Computed values

* CoIr (Pnma), (010) face, 8.4 Å thick film: r²SCAN+rVV10 (remark: doubtful: it includes the strain energy of another functional's geometry) E_surf 2.61 J/m²
* TiTaO4 (P2/c), (001) surface, 5.0 Å film: PBEsol+U (remark: doubtful: it includes the strain energy of another functional's geometry) E_surf 1.28 J/m²